{"compound": "a-InGaZnO4 obtained at a quenching rate of 3 K ps⁻¹", "system": "In atom (bonded to 4 O and 1 H; to 5 O without the defect; 2.13 Å from the defect) at an O vacancy holding two H (charge 0; as two H on metals; the missing O was bonded to 3 In and 1 Zn; nearest metals Zn at 1.9 Å, In at 2.2 Å, In at 2.2 Å, In at 2.3 Å and Ga at 3.1 Å)", "method": "r²SCAN", "remark": "such values missed their lab check, which had only other elements; a learned potential made the glass", "¹¹⁵In C_Q [MHz]": 185, "quadrupole asymmetry parameter η": 0.28}
{"compound": "amorphous In-Zn-O with In:Zn = 2:1", "system": "In atom (bonded to 6 O at 2.09 to 2.51 Å), pristine, quenched model 1", "method": "r²SCAN", "remark": "such values missed their lab check, which had only other elements; a learned potential made the glass", "¹¹⁵In C_Q [MHz]": 248, "quadrupole asymmetry parameter η": 0.83}
{"compound": "amorphous In-Ga-Zn oxide (In:Ga:Zn = 1:1:2)", "system": "In atom (bonded to 5 O at 2.08 to 2.27 Å), defect-free, quenched sample 3", "method": "r2SCAN with semicore states", "remark": "such values missed their lab check, which had only other elements; a learned potential made the glass", "¹¹⁵In C_Q [MHz]": -120}
{"compound": "amorphous In-Ga-Zn-O (In:Ga:Zn = 4:2:3)", "system": "In atom (bonded to 6 O at 2.08 to 2.42 Å), pristine, quenched model 6", "method": "HSE06 on r2SCAN geometries", "remark": "such values missed their lab check, which had only other elements; a learned potential made the glass", "¹¹⁵In C_Q [MHz]": -144}